First-principles data

Compound	Space group	System	Functional	Remark	Result
LiFeAl₂O₆	C2/m, no. 12	(010) surface, 4.2 Å film	GGA-PBEsol	not the ground state	maximum local spin moment 2.428 μ_B
Y₄C₂Te	P2₁/m, no. 11	P_Te defect, 1 in 4	r²SCAN+SOC	doubtful: it includes the strain energy of another functional's geometry	substitution energy E_sub -0.21 eV